r2SCAN+rVV10 gives BBr3 (P63/m) a formation energy per atom of -0.56 eV/atom. r2SCAN gives Y2PdGa2 (P4/mbm) a formation energy per atom of -0.80 eV/atom. r2SCAN predicts that Ti4Pd3Zn2 (P-3m1) has a formation energy per atom of -0.41 eV/atom. r2SCAN gives Au2F (C2) a formation energy per atom of -0.48 eV/atom. r2SCAN gives Ac2Ag2In (Cmmm) a formation energy per atom of -0.42 eV/atom. r2SCAN+U+rVV10 predicts that Tl2CrUCl8 (P-1) has a formation energy per atom of -1.59 eV/atom. r2SCAN gives Sr2Co2Ge2C (C2/m) a formation energy per atom of -0.32 eV/atom. r2SCAN predicts that Hf5Ge2Sb2 (Cmce) has a formation energy per atom of -0.69 eV/atom. r2SCAN+U gives Ac3Cu2MnO9 (P-3m1) a formation energy per atom of -2.61 eV/atom. r2SCAN predicts that Li2Sb(CO3)(PO4) (P21/m) has a formation energy per atom of -1.98 eV/atom. r2SCAN predicts that CrP4 (C2/m) has a formation energy per atom of -0.31 eV/atom. r2SCAN predicts that Sc11Zn4In9 (Cmmm) has a formation energy per atom of -0.49 eV/atom. r2SCAN+rVV10 gives C7H3NO6U (P212121) a formation energy per atom of -1.03 eV/atom. r2SCAN predicts that VMoPt6 (C2/m) has a formation energy per atom of -0.41 eV/atom. r2SCAN gives Sc2Ir3Ga5 (Cmc21) a formation energy per atom of -0.72 eV/atom. r2SCAN gives Ca2Ag3Zn4Al (P-4m2) a formation energy per atom of -0.21 eV/atom. r2SCAN predicts that Ba2PtGe3 (Fmmm) has a formation energy per atom of -0.81 eV/atom. r2SCAN gives PbYbCuSe3 (Cmcm) a formation energy per atom of -1.07 eV/atom. r2SCAN+U predicts that SrBiMnSbO6 (Pc) has a formation energy per atom of -2.08 eV/atom. r2SCAN+U predicts that Mn2ZrO6 (C2/m) has a formation energy per atom of -2.43 eV/atom. r2SCAN gives Ca2PbCuF8 (P-1) a formation energy per atom of -3.17 eV/atom. r2SCAN gives La5Sn2As (I4/mcm) a formation energy per atom of -0.89 eV/atom. r2SCAN gives V2CrMn (F-43m) a formation energy per atom of -0.04 eV/atom. r2SCAN predicts that MnRh2Ir (P4/mmm) has a formation energy per atom of -0.23 eV/atom. r2SCAN+rVV10 gives RbAuZrTe3 (P21/m) a formation energy per atom of -0.92 eV/atom. r2SCAN gives Ni2Au (Fd-3m) a formation energy per atom of 0.14 eV/atom. r2SCAN predicts that La5Ir4Sn10 (P4/mbm) has a formation energy per atom of -0.77 eV/atom. r2SCAN+rVV10 gives TlCu2AlTe4 (I-42m) a formation energy per atom of -0.27 eV/atom. r2SCAN predicts that Sc6RhSn2 (P-62m) has a formation energy per atom of -0.67 eV/atom. r2SCAN gives Ruddlesden–Popper K3Cd2F7 a formation energy per atom of -2.72 eV/atom. r2SCAN gives Ca3Mg11 (Immm) a formation energy per atom of 0.00 eV/atom. r2SCAN gives ScRhCu4 (F-43m) a formation energy per atom of -0.28 eV/atom.